According to ωB97X-D3(BJ), gaseous MgCp(SiMe3) (name: (cyclopentadienyl)(trimethylsilyl)magnesium) has a Hirshfeld charge on the Mg atom of 0.42 e, a Hirshfeld charge on the cyclopentadienyl ligand of -0.22 e and a Hirshfeld charge on the trimethylsilyl ligand of -0.20 e.